{"compound": "orthorhombic Sn3InAu4", "space_group": "Pmm2", "method": "DFT (LDA)", "density of states within about 0.2 eV of the Fermi level [states/eV per atom]": 0.338}
{"compound": "cubic RhIrZrMg", "space_group": "F-43m", "system": "on the lattice of MgTiIrRh", "method": "DFT-HSE06", "density of states within about 0.2 eV of the Fermi level [states/eV per atom]": 0.090}
{"compound": "hexagonal AuScGe", "space_group": "P63mc", "system": "+1% uniaxial strain along [11-20]", "method": "LDA (VWN)", "density of states within about 0.2 eV of the Fermi level [states/eV per atom]": 0.314}
{"compound": "orthorhombic ordered Hf0.25Zr0.25Ti0.5N", "space_group": "Pmm2", "method": "DFT-r2SCAN", "density of states within about 0.2 eV of the Fermi level [states/eV per atom]": 0.275}
{"compound": "HfTiMoPd", "space_group": "P4mm", "method": "DFT (LDA)", "density of states within about 0.2 eV of the Fermi level [states/eV per atom]": 0.690, "mean Fermi velocity [10⁵ m/s]": 3.581}
{"compound": "cubic GaZnRhIr", "space_group": "F-43m", "method": "MN12-L", "density of states within about 0.2 eV of the Fermi level [states/eV per atom]": 0.232, "mean Fermi velocity [10⁵ m/s]": 9.693}
{"compound": "CuAl2-type Ta2Ni", "space_group": "I4/mcm", "method": "r²SCAN+rVV10", "density of states within about 0.2 eV of the Fermi level [states/eV per atom]": 0.869}
{"compound": "tetragonal GaCuLa4", "space_group": "P4/mmm", "method": "DFT-PBEsol", "density of states within about 0.2 eV of the Fermi level [states/eV per atom]": 1.056, "shear modulus (Hill average) [GPa]": 16.95, "Young's modulus (Hill average) [GPa]": 43.25, "elastic constant C11 [GPa]": 62.59, "elastic constant C12 [GPa]": 39.12, "elastic constant C13 [GPa]": 21.38}
{"compound": "tetragonal Au2AlCaBa", "space_group": "I-4m2", "system": "on the lattice of BaCaMgAu2", "method": "HSE12s", "density of states within about 0.2 eV of the Fermi level [states/eV per atom]": 0.509}
{"compound": "cubic CuScMg2", "space_group": "F-43m", "system": "on the lattice of Mg2ScPd", "method": "AM05+SOC", "density of states within about 0.2 eV of the Fermi level [states/eV per atom]": 0.618, "mean Fermi velocity [10⁵ m/s]": 3.852}
{"compound": "Heusler ZrPd2Al", "space_group": "Fm-3m", "system": "+3% biaxial strain in the (001) plane, other dimensions held", "method": "PBEsol+SOC", "density of states within about 0.2 eV of the Fermi level [states/eV per atom]": 0.712, "mean Fermi velocity [10⁵ m/s]": 3.874}
{"compound": "2H-TaS2", "system": "+3% uniaxial strain along [11-20], other dimensions held", "method": "LDA (VWN)", "density of states within about 0.2 eV of the Fermi level [states/eV per atom]": 0.834}